Computed values

1. HfNi3 (P63/mmc), Sb substituting for Hf, 1 in 6: DFT (r2SCAN) (remark: doubtful: it includes the strain energy of another functional's geometry) ΔE_sub 2.10 eV
2. Ti5Al2C3 (R-3m), neutral Al-on-Ti antisite (site 3 of 3), 40-atom cell: DFT (LDA) density of states within about 0.4 eV of the Fermi energy 0.352 states/eV per atom
3. In3Ga3Sb2As4 (Cm), (010) facet, film thickness 19.2 Å: DFT (LDA) (remark: doubtful: it includes the strain energy of another functional's geometry) E_surf 0.70 J/m2
4. CaCuO2 (P4/mmm), neutral O vacancy (VO), supercell size: 32 atoms, reference: pure elements: vdW-DF2 (remark: doubtful: it includes the strain energy of another functional's geometry) formation energy E_f 2.41 eV
5. SnPtSe4 (P-3m1), Bi atom occupying a Sn lattice site (BiSn), 1-in-4 replacement: optB86b-vdW density of states within about 0.4 eV of the Fermi energy 0.265 states/eV per atom
6. Nb2W3Mo2 (C2/m), (100) facet, film thickness 9.9 Å: DFT (PBE) density of states within about 0.2 eV of the Fermi energy 0.750 states/eV per atom
7. In3Ga2P3As2 (R3m), (11-20) facet, film thickness 8.2 Å: PET-OMat-S (machine-learned potential) E_surf 0.51 J/m2
8. Ru2Al3 (I4/mmm), (001) facet, film thickness 7.1 Å: DFT (PBEsol) workfunction 3.40 eV
9. Ge2PBr, neutral Br vacancy (VBr) in a sheet, biaxial strain ε_∥ = +2%, cell size 32 atoms: DFT (PBEsol) (remark: doubtful: the moment doesn't fit the electron count, so bands are partly filled on this k-mesh) net magnetic moment of the simulation cell (spin only) 0.555 μ_B, largest single-site spin moment (m_max) 0.040 μ_B
10. ordered SnS0.4Se0.6 (R-3m): SevenNet-0 (machine-learned potential) volume per atom 26.7 Å^3/atom
11. Cu2InGaO4 (P-6m2): DFT (PBE) lattice parameter a 3.186 angstrom, cell parameter along the c axis 23.29 angstrom
12. GaAlSb2 (R3m), (11-20) surface, 6.6 Å film: HSE06@PBE electron affinity (EA) 4.46 eV
13. FeMn (Pm-3m): WC density of states within about 0.4 eV of the Fermi energy 1.225 states/eV per atom, spin polarisation of the electronic states near the Fermi level 56.04 %, largest single-site spin moment (m_max) 1.611 μ_B
14. ScIn2AlN4, (010) film, thickness t ≈ 8 Å (ordered-cell indices): HSEsol calculated minimum direct band gap 2.220 eV
15. ordered Ga0.5Al0.5N (P3m1), (11-20) facet, film thickness 9.4 Å: PBEsol+D3 electron affinity (EA) 3.43 eV
16. spinel magnesium thioaluminate: RPBE formation enthalpy -1.17 eV/atom
17. Ge6Si (C2/m), (100) facet, 16.3 Å film with H-terminated surfaces: PBE0@PBE ionization potential (IP) 5.09 eV
18. Ta3CN2 (R32), neutral N vacancy, 24-atom cell: optB86b-vdW density of states within about 0.4 eV of the Fermi energy 0.422 states/eV per atom
19. CdTe (cadmium telluride): hybrid DFT (HSE06) calculated band gap E_g 1.66 eV [experimental value: band gap 1.5 eV (bulk)]
20. LiBeIrCu (F-43m), (110) facet, film thickness 7.8 Å: DFT (PBE) density of states within about 0.2 eV of the Fermi energy 0.282 states/eV per atom
21. Fe6PtNi (P4/mmm), neutral Ni vacancy (VNi), cell size N_atoms = 32: DFT (PBEsol) density of states within about 0.4 eV of the Fermi energy 1.029 states/eV per atom, spin polarisation of the electronic states near the Fermi level -45.93 %, net magnetic moment of the simulation cell (spin only) 67.59 μ_B, largest single-site spin moment (m_max) 2.742 μ_B
22. 1T-tin(IV) selenide, sheet, 5-layer: PBE+D3(BJ) ionization potential (IP) 5.81 eV
23. MoGeSi (P21/m), (010) surface, 3.4 Å film: DFT (PBE) mean NN distance 2.471 angstrom, film thickness (nucleus to nucleus) 1.966 angstrom, shortest nearest-neighbor distance 2.379 angstrom
24. Sb2Se2Te, sheet: DFT (PBEsol) lattice parameter a 4.075 angstrom, out-of-plane distance between the outermost atoms 7.124 angstrom
25. RhCo (P-6m2), (11-20) facet, film thickness 5.3 Å: DFT (PBE) E_surf 2.33 J/m2
26. 2H-WSSe (P63mc), sheet, 1 layer: DFT (LDA) (remark: doubtful) ionization potential (IP) 5.37 eV
27. GaAl3AsSb3 (R3m), (11-20) facet, film thickness 6.5 Å: DFT (PBE) electron affinity (EA) 4.79 eV
28. ordered Mg0.5Zn0.5O (P3m1), Y atom occupying a Mg lattice site (YMg) (site 1 of 3), 1-in-9 replacement: LAK calculated largest E_g near the Fermi energy 2.060 eV, calculated HOMO-LUMO gap 0.000 eV [experimental value: Mg0.5Zn0.5O (alloy): band gap 4.5 eV (film)]
29. HfSiO4 (hafnium orthosilicate) (Cmmm), (010) facet, film thickness 6.6 Å: HSE06@PBE calculated minimum direct band gap 3.970 eV
30. ZrTiP2Cl2 (Pm): r2SCAN+D3(BJ) lattice parameter a 5.981 angstrom, lattice parameter b 3.576 angstrom, cell parameter along the c axis 6.192 angstrom, density ρ 3.409 g/cm³, mean NN distance 2.479 angstrom, cell angle beta (conventional cell) 90.03 degrees
31. Co (Fm-3m), neutral Co vacancy, 27-atom cell: DFT (LDA) density of states within about 0.4 eV of the Fermi energy 1.242 states/eV per atom, spin polarisation of the electronic states near the Fermi level -46.73 %, net magnetic moment of the simulation cell (spin only) 41.38 μ_B, largest single-site spin moment (m_max) 1.670 μ_B
32. VSe2 (vanadium diselenide) (P-3m1), sheet, 4-layer: HSE03 (remark: not the ground state) largest single-site spin moment (m_max) 1.319 μ_B